{"compound": "amorphous Ga-Zn oxide (Ga:Zn = 1:2)", "system": "Zn atom (with a share of the trapped electrons; neighbours O at 1.99, 2.03 and 2.10 Å; nearest metal Zn at 2.64 Å; 2.45 Å from the defect) at interstitial H (charge -1; as a hydroxyl; nearest metals Zn at 2.4 Å, Zn at 2.6 Å, Zn at 2.6 Å, Zn at 2.6 Å and Zn at 2.7 Å)", "method": "r2SCAN ΔSCF", "remark": "not checked against measurements; a learned potential made the glass; metals trap two of the electrons, and in HSE06 such forms are almost never as stable as charge +1; includes a lasting rearrangement of the glass; without the cell's charged background, about 0.2 eV higher per unit of positive charge", "E_B(Zn 2p) − ⟨E_B(Zn 2p, defect-free film)⟩ [eV]": 0.04}
{"compound": "amorphous Ga-Zn oxide (Ga:Zn = 1:5)", "system": "Zn atom (with a share of the trapped electrons; neighbours O at 2.03, 2.05 and 2.05 Å; nearest metal Zn at 2.54 Å; 1.27 Å from the defect) at an O vacancy (charge 0; the missing O was bonded to 4 Zn; nearest metals Zn at 1.3 Å, Zn at 1.7 Å, Zn at 1.8 Å, Zn at 2.9 Å and Zn at 3.5 Å)", "method": "LAK ΔSCF on r2SCAN geometries", "remark": "not checked against measurements; a learned potential made the glass", "E_B(Zn 2p) − ⟨E_B(Zn 2p, defect-free film)⟩ [eV]": -0.22}